LAK on r²SCAN geometries predicts that an O atom (bonded to 2 In and 2 Ga; 3.90 Å from the defect) at an O vacancy (charge +2; the missing O was bonded to 1 In, 2 Ga and 1 Zn; nearest metals Ga at 2.1 Å, In at 2.2 Å, Ga at 2.3 Å, Zn at 2.4 Å and Ga at 3.6 Å) in InGaZnO4 quenched into the amorphous state at 270 K ps⁻¹ (remark: such values missed their lab check; a learned potential made the glass) has a ¹⁷O C_Q of 1.69 MHz.
PBE0-D3(BJ)//ωB97X-D3(BJ) predicts that gaseous HfMe4 (name: tetramethylhafnium) (remark: not checked against measurements) has a vertical ionisation energy (VIE) of 9.20 eV and a first adiabatic ionization energy of 8.59 eV.
r²SCAN predicts that interstitial F in amorphous In-Ga-Zn oxide (In:Ga:Zn = 5:1:6) (charge -1, as a fluoride ion, with F bonded to Zn at 1.98 Å, In at 2.14 Å, Zn at 2.29 Å) (remark: a learned potential made the glass) has a highest defect-mode frequency in the harmonic, fixed-host approximation of 431 1/cm and an AIM charge q(F) of that atom of -0.79 e.
r²SCAN+rVV10//rev-vdW-DF2 gives Al(EtCp)(CH3)2 adsorbed on Al/Ni-terminated NiAl(110) (remark: the same calculation in rev-vdW-DF2 missed its lab check) an adsorption energy, with more negative values meaning stronger binding of -1.60 eV and a formation energy relative to Al(s), CH4(g) and H2(g) of 7.60 eV.
HSE06 on r²SCAN+rVV10 geometries gives zinc blende GaN with Ca on 12.5% of the cation sites and Ti on 12.5% of the cation sites (stress-free, one quasi-random Ga36Ca6Ti6N48 cell) (remark: this method missed its lab check) a calculated band gap Eg (counting any defect levels) of 2.77 eV.
r²SCAN+rVV10 gives the band of the O-H stretch of hydrogen-bonded OH bonded to two Al (2 modes per cell) at the reacting site before the step O-H* + MoOCl4 → O-MoOCl3* + HCl on α-Al2O3(0001) (hydroxylated, bridging OH: 15.3 nm⁻²) (1.4 nm² supercell) (remark: such values missed their lab check in r2SCAN+rVV10; rough for a hydrogen-bonded group) an anharmonic wavenumber ν̃_anh (Morse approximation) of 3374 1/cm.
RPBE on r²SCAN+rVV10 geometries gives a shorted metal-ferroelectric-metal structure of Pca2_1 Hf0.5Zr0.5O2(111) with Ru(0001) as top and bottom electrodes (6 cation planes thick, ordered alloy, hcp Ru strained to fit the film, abrupt single-domain model, polarization counted from cubic fluorite, with W in place of all the outermost cations and 1 O added for each outermost cation at its top interface, polarized toward the top interface) (remark: not checked against measurements; the film became distorted at an interface) an out-of-plane electric field Ez inside the film (negative if antiparallel to P) of -2.3 MV/cm.
HISS predicts that Pt at an interstitial site (Pt_{i}) in beta-Si3N4 (total magnetic moment 1 μB for q = -1 and 0 μB for q = -2) (remark: one charge is never the lowest (negative U); such values missed their lab check) has a vertical emission energy for radiative capture of an electron by the defect in charge state -1 of 0.86 eV, a vertical photoionisation energy for electron release from charge state -2 of 2.80 eV, a vertical photoluminescence energy for hole capture at charge -2 of 3.83 eV and a Franck-Condon photoionization energy for hole release from charge -1 of 5.76 eV.
B2GP-PLYP-D3(BJ)//ωB97X-D3(BJ) predicts that the process TaFCl(g) + e⁻ → TaF(g) + Cl⁺(g) + 2e⁻ (remark: not checked against measurements; a ground state's spin is unsure; spin-contaminated) has a 0 K thermochemical threshold energy of 17.94 eV.
ωB97M-V//PBE0-D3(BJ) gives the gas-phase reaction Cu(nacnac)(PMe3) → Cu(nacnac) + PMe3 (nacnac: N,N'-dimethyl-2,4-pentanediiminato) (remark: this method missed its lab check) a BDE_298 of 135.2 kJ mol⁻¹, a G(products) − G(reactants) at 298 K and 1 bar of 88 kJ mol⁻¹, a G(products) − G(reactants) at 500 K and 1 bar of 53 kJ mol⁻¹ and a G(products) − G(reactants) at 700 K and 1 bar of 19 kJ mol⁻¹.
ωB97M-V//ωB97X-D3(BJ) predicts that gaseous RuHF3⁻ (quartet, anion of: trifluorohydridoruthenium) has an electronic energy difference E(doublet) − E(quartet) of 0.31 eV.
r²SCAN+rVV10 gives a c-ZrO2 (110) slab in vacuum (Fm-3m, 8 cation layers) (H2O coverage of 3 per 36 Å² on each side) (remark: not checked against measurements; the film left that phase as it relaxed, and what it became depends on the search) a surface excess energy per unit area relative to the parent crystal and gaseous H2O at 0 K, averaged over both sides of -0.452 J m-2 and an energy with respect to the bulk monoclinic (P21/c) phase and isolated H2O at 0 K of 9.4 meV per cation.